DFT results

[PET-OMat-S (machine-learned potential)] Co2Ni2Cu [R3m], +0.75% biaxial strain in the (0001) plane: strain energy = 1.506 meV/atom, direction-averaged in-plane stress σ_ip (positive for tension) = 2.876 GPa
[DFT-PBE] ordered Mg0.25Zn0.75O [Cm], +2.4% biaxial strain in the (100) plane, other dimensions held (remark: doubtful: it includes the strain energy of another functional's geometry): strain energy = -9.765 meV/atom